DFT results

[DD-PBE0 on HSE06 geometries] rutile GeO2, vanadium dopant on a Ge site, charge -1, spin 1, about D2h symmetry, nucleus: O with 2 Ge at 1.84 to 1.85 Å and 1 V at 1.97 Å, 1.97 Å from the atom with the most spin, mean of 4 alike: isotropic hyperfine interaction with the oxygen-17 nucleus = 3.60 MHz, ¹⁷O anisotropic HFCC A_aniso (A∥ = A_iso + 2A_aniso) = -0.96 MHz, Voronoi atomic spin population ρ = 0.026 electrons
[r²SCAN] rhombohedral perovskite LaAlO3, Bi on Al's site, in its lowest form at each charge (remark: rough, as the host's stress is far from linear; not checked against measurements): Ω_rel for q = +2 with EF at the valence-band maximum = 20.1 Å³, relaxation volume of the defect with charge +2, electron chemical potential at the CBM = 18.2 Å³, sensitivity of the defect formation energy to biaxial tensile strain in the (001) plane, charge state +2, electron chemical potential at the VBM = -425 meV/%, first derivative of the defect formation energy with respect to tensile strain, [100] uniaxial stress, q = +2, Fermi level pinned at the top of the valence band = -95 meV/%
[HSE06+D3(BJ)] an O vacancy with added 2 F near the interface of amorphous Al2O3 on SnO(001), 2.7 Å into the SnO from interface 1 (remark: one site in one model; includes a wider rearrangement of the stack; a lower state of another sort isn't counted; its depth differs with its charge; not checked against measurements): E_bind (positive = bound) referenced to 2 F atoms in vacuum, EF = EV of SnO = 8.24 eV, binding energy relative to 2 free F atoms (positive if bound), Fermi level at mid-gap of SnO = 8.49 eV, energy gained on binding 2 isolated fluorine atoms, Fermi level at the CBM of SnO = 8.73 eV
[r2SCAN on HSE06 geometries] wurtzite AlN (P63mc), Ge on Al's site next to Sc on Al's site, charge 0, spin 1/2, about C1 symmetry, nucleus: Sc with 4 N at 2.05 to 2.10 Å, part of the defect, 2.86 Å from the atom with the most spin (remark: not checked against measurements; this charge is never the stable one): CQ(⁴⁵Sc) = -12.3 MHz
[one-shot HSE06 on r2SCAN+rVV10 orbitals and geometries] a free-standing (001) film of 6 cation layers cut from polar orthorhombic (Pca21) ZrO2, polar axis c, 1×2 cell, with 2 × (OH⁻ added on the positive face and H⁺ added on the negative face), doped with 1 Be for Zr and 1 O vacancy per 53 Å² cell, dopants in the outermost cation layer at the polarization's negative face (remark: not checked against measurements): solution energy per beryllium atom from wurtzite BeO, releasing monoclinic ZrO2 = -0.065 eV per Be
[r2SCAN molecular dynamics] AlSb (F-43m, No. 216), struck Al lattice atom, 144-atom simulation box at 0 K, individual trajectory at recoil energy 9.95 eV, 4 bonded Sb neighbours, impulse along [-1 1 0.2] at 43° to the direction towards one of them, Al atom 4.3 Å forward along the recoil axis and 0.6 Å off it: distance between the recoiling atom and its original site 408.7 fs into the recoil = 5.09 angstrom, distance between the recoiling atom and its original site 608.36 fs into the recoil = 5.27 angstrom
[rev-vdW-DF2] CH3I adsorbed on Al/Cu-terminated η2-CuAl (001) (b < c < a axis convention): ΔE_ZPE upon adsorption = 0.01 eV, net Bader charge of the adsorbate = -0.10 e, adsorption-induced work function shift Δφ for a surface area of 1.23 nm² per adsorbate = -0.53 eV, highest harmonic vibrational frequency of the adsorbate = 3108 1/cm
[r²SCAN] a-Ga-Zn-O (cation ratio Ga:Zn = 1:5), O atom (neighbours Ga at 1.88 Å (which has 4 O), Zn at 1.95 Å (4 O), Zn at 1.99 Å (4 O), Zn at 2.24 Å (5 O); 2.49 Å from the defect) at an O vacancy with one H 2.4 Å away (charge -1; as H on metal; the missing O was bonded to 4 Zn; the metals nearest to the vacant site are Zn at 1.6 Å, Zn at 1.6 Å, Zn at 1.8 Å, Zn at 2.3 Å and Zn at 3.2 Å) (remark: not checked against measurements; a learned potential made the glass; the structure isn't a minimum in HSE06; it may ionize in a larger cell; metals trap two of the electrons, and in HSE06 such forms are almost never as stable as charge +1; without the cell's charged background, about 0.2 eV higher per unit of positive charge; with the core hole its sign may differ): initial-state O 1s core-level binding energy shift relative to the O average in the defect-free film = 0.27 eV, initial-state contribution to the O 1s binding energy shift, referenced to the same atom with no defect present = -0.38 eV
[r²SCAN] a-In-Ga-O (cation ratio In:Ga = 1:5), 13 non-hydroxyl O atoms (those within 4 Å of the defect) at interstitial H (charge +1; as a hydroxyl; nearest metals Ga at 2.5 Å, Ga at 2.6 Å, In at 2.8 Å, Ga at 2.8 Å and Ga at 2.8 Å) (remark: not checked against measurements; a learned potential made the glass; includes a lasting rearrangement of the glass; without the cell's charged background, about 0.2 eV higher per unit of positive charge): mean O 1s binding energy shift in the initial-state approximation, relative to the same atoms without the defect = -0.05 eV
[r2SCAN+rVV10 on rev-vdW-DF2 geometries] bare Ir(111), ordered monolayer of the carboxylic acid C12H24O3 (R-COOH → RCOO* + ½ H2, R = 11-hydroxyundecyl), 5.24 molecules per nm², 1 per cell (remark: this kind of calculation missed its lab check; such changes were mostly too negative): work function shift ΔΦ on coating = -1.97 eV
[ωB97M-V/C-PCM//B3LYP-D4] the aqueous cleavage of the Sc-N bond of Sc(OH)2(H2O)-NHSc(OH)2(H2O) (a cluster model of ScN) by H3PO4, 3 further explicit waters, etchant at 1 mol/L, a path on which the metal first binds the new group (remark: this method missed its lab check; the metal has fewer neighbors than in many solids, so may react far more easily than its film; the metal may hold too few waters; ωB97M-V's barriers on metals are below measured ones; forms with a further bridge, which can be much lower, were left out): Δ‡G at 25 °C (greatest increase from the reactants or any preceding local minimum, counting those off the path) = 65.1 kJ mol⁻¹, common logarithm of the transition-state theory (TST) rate per bond per second in 1 molar etchant at 25 °C = 1.4
[PBEsol on HSE06 geometries] B1 MgO, Au dopant on a Mg site (Au_{Mg}), charge +1, spin 1, about Oh symmetry, nucleus: O with 5 Mg at 2.09 to 2.14 Å and 1 Au at 2.17 Å, 2.17 Å from the atom with the most spin, mean of 6 alike: isotropic hyperfine interaction with the oxygen-17 nucleus = -29.9 MHz, ¹⁷O anisotropic HFCC A_aniso (A∥ = A_iso + 2A_aniso) = -14.2 MHz, quadrupolar coupling constant χ of oxygen-17 = -4.81 MHz, Voronoi atomic spin population ρ = 0.170 electrons
[rev-vdW-DF2] C substituting for an outer N atom in free-standing monolayer WSi2N4 (remark: a shallow level, mostly set by the cell's size; depends on the cell's size; such values missed their lab check): acceptor level (0/-) above Ev = 0.39 eV, acceptor level (0/-) below Ec = 1.69 eV, position of the 0/-1 defect transition level relative to E_vac = -4.96 eV
[RPBE//r2SCAN+rVV10] LiF(100), ligand transfer F* + BFCl2 → Cl* + BF2Cl, which hands Cl to a top Li atom (originally bonded to 5 F), 1.18 nm² cell (remark: not checked against measurements): adsorption energy of the reactant in the initial state, negative when bound = -0.06 eV, reaction energy at infinite separation of both reactants and products = -0.11 eV, ΔE_rxn (separated reactants → adsorbed products, before desorption) = -0.03 eV, desorption energy of the product molecule = -0.07 eV
[PBEsol on r2SCAN geometries] TiC (Fm-3m, No. 225), Ti vacancy migration, self-diffusion, element-rich limits from the pure elements or the onset of spontaneous vacancy formation, other compounds neglected (remark: the same calculation in r2SCAN missed its lab check; a lower path may be missing; diffusion in real samples may be far faster): Q with thermal equilibrium vacancies (Ti-rich limit) = 9.51 eV, Q with thermal equilibrium vacancies (C-rich limit) = 8.84 eV
[r2SCAN+rVV10] m-phase (P21/c) ZrO2(001) capacitor with Rh(110) top and bottom electrodes shorted together, 8 cation planes thick, clamped to the polar phase's lattice, twofold axis a along the polar phase's long axis, fcc Rh strained to fit the film, abrupt single-domain model, at the narrower of its two interfaces (remark: not checked against measurements): areal density of O(film)–Rh(electrode) contacts = 8.8 per nm², d_min(O_film–Rh_electrode) = 1.97 angstrom, average O–Rh contact length (O in the film, Rh in the electrode) = 2.12 angstrom, areal density of Zr(film)–Rh(electrode) contacts = 21.3 per nm², d_min(Zr_film–Rh_electrode) = 2.80 angstrom, average Zr–Rh contact length (Zr in the film, Rh in the electrode) = 3.28 angstrom
[rev-vdW-DF2//r2SCAN+rVV10] adsorbate-free amorphous Al2O3, etch step *OH + *OH → *O + H2O(g) (H2O forming from OH and a neighbouring OH; once the site has reacted with 2 HF), at a site with one O that starts bonded to H at 0.97, Al at 1.86 and Al at 1.87 Å, whose 0.97 Å bond breaks, 1.11 nm² cell (remark: not checked against measurements; a higher saddle may lie on the way; includes a rearrangement after desorption; one patch of a glass that a learned potential made; the initial surface may have a lower form): overall reaction barrier, taken as the greatest climb from any state to a later one on the energy profile including desorption = 1.75 eV
[r²SCAN] a-InGaZnO (In:Ga:Zn = 1:4:1), H atom (neighbours Ga at 1.57 Å (which has 4 O); nearest O at 2.48 and 2.48 Å) at an O vacancy with one H 2.3 Å away (charge 0; as H on metal; the missing O was bonded to 1 In and 2 Ga; the metals nearest to the vacant site are Ga at 1.7 Å, Ga at 2.0 Å, In at 2.2 Å, Zn at 3.1 Å and Ga at 3.2 Å) (remark: not checked against measurements; a learned potential made the glass; this form is never the stable one in HSE06): ¹H a_iso = 131 MHz, weakest principal hyperfine coupling to the hydrogen-1 nucleus = 128 MHz, principal value of A(¹H) with the second-largest magnitude = 129 MHz, largest-magnitude eigenvalue of the ¹H hyperfine matrix = 135 MHz
[r2SCAN+rVV10] bare Mo(110), Br atom (bonded to Ti, and to 2 Mo of the surface; one of 2 alike) of intact adsorbed TiBr4, coverage 0.89 per nm² (remark: partly dissociated, with a bond stretched by over 18%; at best metastable, as a reacted form is lower): d(Br–Ti) = 2.61 angstrom, shortest Br–Mo_surf bond distance = 2.74 angstrom, longest Br–Mo bond length to the surface = 2.88 angstrom, height z (z = 0 at the top heavy atom of the adsorbate-free surface) = 2.5 angstrom
[r2SCAN+rVV10] initially bare CoSi2(111), ending in a Si-Co-Si trilayer, after adsorbing 0.9 I per nm², reaction HI(g) → I(surface) + 1/2 H2(g), 1.10 nm² cell (remark: not checked against measurements): mean differential reaction energy over the range from zero to this coverage = -1.62 eV
[TASK on r2SCAN geometries] GaSb (F-43m) with S on 3.12% of the Sb sites (5.5×10²⁰ cm⁻³), periodic array of neutral dopants, at the undoped r2SCAN+rVV10 lattice, no spin-orbit coupling (remark: not checked against measurements): free-electron density normalized to the dopant density (n/N_dop) = 1
[LAK on r2SCAN geometries] P-4m2 phase of InAlP2 with beryllium substituted for 6.25% of its indium atoms (6.8×10²⁰ dopants per cm³), atomically ordered alloy, neutral dopants on a regular lattice, r2SCAN cell of the dopant-free crystal, SOC off (remark: not checked against measurements): band velocity at the Fermi surface normalized to the undoped band's (corrected for the dopant array's band folding) = 0.99, spectral weight retained by the unfolded band at EF = 97 %, contribution of beryllium orbitals to the band on the Fermi surface (FS) = 0.8 %, projection of the pristine host band onto the atom the dopant replaces, at the Fermi surface = 1.1 %
[optB86b-vdW] a bilayer of ZrSSe (S-Zr-Se from the bottom) on GaSe in AbbA BaC stacking, sites lettered from the bottom, anions in capitals, strained to a common lattice (remark: not checked against measurements; sensitive to the choice of valence shells): interlayer separation measured between the facing planes of atoms = 3.135 angstrom
[PBEsol on rescaled r2SCAN geometries] RhSi (Pnma), free-standing 0.93 nm thick (010) film, 6 atomic layers, 300 K, current along [001] (remark: not checked against measurements): G_ball/W (ΔEF = -0.2 eV) = 2.79 G₀/nm, G_ball/W (ΔEF = -0.1 eV) = 2.53 G₀/nm, G_ball/W (ΔEF = +0.1 eV) = 2.28 G₀/nm, G_ball/W (ΔEF = +0.2 eV) = 2.56 G₀/nm
[ωB97M-V//r2SCAN+rVV10] 5-coordinate surface site on α-AlF3(01-12), ligand transfer F* + HCl → Cl* + HF, which hands Cl to a top Al atom (originally bonded to 5 F), 1.92 nm² surface cell (remark: not checked against measurements): E(most strongly bound state found) − E(separated reactants) = -1.19 eV
[r²SCAN] a-Ga-Zn-O (cation ratio Ga:Zn = 1:1), Ga atom (bonded to 4 O; 3.59 Å from the defect) at interstitial H (charge -1; as H on metal; nearest metals Ga at 1.6 Å, Zn at 1.7 Å, Zn at 2.7 Å, Ga at 2.7 Å and Ga at 3.2 Å) (remark: such values missed their lab check; a learned potential made the glass; usually not the lowest form at this charge; includes a lasting rearrangement of the glass): ⁷¹Ga quadrupole coupling C_Q (eQV_zz/h) = -18.7 MHz, quadrupolar asymmetry parameter ηQ = 0.67
[RPBE on r2SCAN+rVV10 geometries] shorted metal-ferroelectric-metal structure of Pca2_1 HfO2(001) with W(110) as top and bottom electrodes, 8 cation planes thick, bcc W strained to fit the film, abrupt single-domain model, polarization counted from cubic fluorite, with 1/2 N added for each outermost cation at its top interface, polarized away from the top interface (remark: not checked against measurements; includes any change in the interface's reconstruction): nitridation energy of the stoichiometric interface (relative to N2 at 0 K, uncorrected) = -1.51 eV per N added
[r2SCAN+rVV10] clean Ta(110), gain peak (mostly the C-H stretch of CH bonded to two C and Ru) in the infrared difference spectrum (after less before, reacting groups only, field normal to the surface, 20 cm-1 line width) of the step RuCp2 → Ru(C5H5)* + C5H5*, cell area 1.2 nm² (remark: such values missed their lab check in r2SCAN+rVV10; the product may have lower forms): band position (harmonic approximation) = 3235 1/cm
[transition-state theory on HSE06-D3(BJ)//r2SCAN+rVV10] α-cristobalite SiO2 (101) slab, NH2 coverage 4.9 nm⁻², etch step (*O)3Si(NH2) + HF(g) + HF(g) → (*O)2SiF(NH2) + *OH + HF(g) (HF breaking the Si-O back bond, with a second HF as the proton's relay), 1.63 nm² surface cell (remark: r2SCAN+rVV10 missed its lab check on barriers; a higher saddle may lie on the way; the products lie above the transition state; the surface is metastable, as it has a lower form): log base 10 of the per-second reaction rate constant of the adsorbed species at 25 °C = -15.1, log base 10 of the per-second reaction rate constant of the adsorbed species at 250 °C = -3.4, log base 10 of the per-second reaction rate constant of the adsorbed species at 600 °C = 2.8
[r2SCAN ΔSCF] a-In-Zn-O (cation ratio In:Zn = 1:1), Zn atom (with a share of the trapped electrons; neighbours O at 1.98, 2.01 and 2.03 Å; nearest metal In at 2.61 Å; 2.52 Å from the defect) at interstitial H (charge -1; as a hydroxyl; nearest metals Zn at 2.3 Å, In at 2.5 Å, Zn at 2.5 Å, Zn at 2.7 Å and In at 3.0 Å) (remark: not checked against measurements; a learned potential made the glass; it may ionize in a larger cell; metals trap two of the electrons, and in HSE06 such forms are almost never as stable as charge +1; includes a lasting rearrangement of the glass; without the cell's charged background, about 0.2 eV higher per unit of positive charge): Zn 2p core-level shift (CLS) from the mean Zn binding energy in the pristine film = -0.20 eV
[r²SCAN] a-InGaZnO (In:Ga:Zn = 1:3:2), O atom (bonded to 1 In and 2 Ga; 2.76 Å from the defect) at an O vacancy (charge 0; the missing O was bonded to 3 Ga; nearest metals Ga at 1.6 Å, Ga at 2.5 Å, Zn at 2.6 Å, Ga at 2.6 Å and Ga at 3.3 Å) (remark: such values missed their lab check; a learned potential made the glass): ¹⁷O C_Q = 4.57 MHz, quadrupolar asymmetry parameter ηQ = 0.65
[HSE06] 4H-SiC (P63mc), Cl on C's site next to interstitial C, on the hexagonal site of C, net spin 0 μB at charge +1 and 1 μB at charge 0, in a metastable form at charge +1 (remark: it has rearranged away from the named sites; such barriers missed their lab check, and real ones can be far lower): Marcus-theory energy barrier to electron capture, initial charge +1 = 0.05 eV, classical barrier to hole trapping by the defect in charge state 0, from configuration-coordinate curves = 2.48 eV, Marcus barrier for hole capture in charge state 0 = 1.80 eV